First-principles data

DFT-r2SCAN gives MoRuP2 (space group P63/mmc) an absorption cross section per unit volume of a small sphere in water from 400 to 700 nm of 12 μm²/μm³ and an absorption cross section per unit volume of a small sphere in water from 700 to 1350 nm of 5.1 μm²/μm³. DFT-r2SCAN gives tetragonal Sr₂MgIr₃Sb₄ (space group P-4m2) an absorption cross section per unit volume of a small sphere in water from 400 to 700 nm of 23 μm²/μm³ and an absorption cross section per unit volume of a small sphere in water from 700 to 1350 nm of 9.0 μm²/μm³. DFT-r2SCAN gives cubic Cr₃Ga (space group Pm-3n) an absorption cross section per unit volume of a small sphere in water from 400 to 700 nm of 11 μm²/μm³ and an absorption cross section per unit volume of a small sphere in water from 700 to 1350 nm of 4.7 μm²/μm³. DFT-r2SCAN gives tetragonal Zr₂Cd (space group I4/mmm) an absorption cross section per unit volume of a small sphere in water from 400 to 700 nm of 15 μm²/μm³ and an absorption cross section per unit volume of a small sphere in water from 700 to 1350 nm of 4.9 μm²/μm³. DFT-r2SCAN gives tetragonal Zr₄CuAs (space group P4/mcc) an absorption cross section per unit volume of a small sphere in water from 400 to 700 nm of 17 μm²/μm³ and an absorption cross section per unit volume of a small sphere in water from 700 to 1350 nm of 4.8 μm²/μm³. r2SCAN+rVV10 gives monoclinic BiScS₂ (space group C2/c) an absorption cross section per unit volume of a small sphere in water from 400 to 700 nm of 14 μm²/μm³ and an absorption cross section per unit volume of a small sphere in water from 700 to 1350 nm of 13 μm²/μm³. DFT-r2SCAN gives MgIrZn2 (space group Fm-3m) an absorption cross section per unit volume of a small sphere in water from 400 to 700 nm of 23 μm²/μm³ and an absorption cross section per unit volume of a small sphere in water from 700 to 1350 nm of 4.6 μm²/μm³. DFT-r2SCAN predicts that hexagonal TiRhP (space group P-62m) has an absorption cross section per unit volume of a small sphere in water from 400 to 700 nm of 12 μm²/μm³ and an absorption cross section per unit volume of a small sphere in water from 700 to 1350 nm of 4.2 μm²/μm³. DFT-r2SCAN predicts that hexagonal Mg₄Pt₂GaSi (space group P-6m2) has an absorption cross section per unit volume of a small sphere in water from 400 to 700 nm of 17 μm²/μm³ and an absorption cross section per unit volume of a small sphere in water from 700 to 1350 nm of 5.4 μm²/μm³. DFT-r2SCAN predicts that tetragonal LiYbNb₂O₆F (space group I-4m2) has an absorption cross section per unit volume of a small sphere in water from 400 to 700 nm of 1.5 μm²/μm³ and an absorption cross section per unit volume of a small sphere in water from 700 to 1350 nm of 3.9 μm²/μm³. DFT-r2SCAN gives cubic HfZrMoPt (space group F-43m) an absorption cross section per unit volume of a small sphere in water from 400 to 700 nm of 11 μm²/μm³ and an absorption cross section per unit volume of a small sphere in water from 700 to 1350 nm of 3.7 μm²/μm³. DFT-r2SCAN predicts that CaCu2Si (space group P63/mmc) has an absorption cross section per unit volume of a small sphere in water from 400 to 700 nm of 27 μm²/μm³ and an absorption cross section per unit volume of a small sphere in water from 700 to 1350 nm of 5.3 μm²/μm³.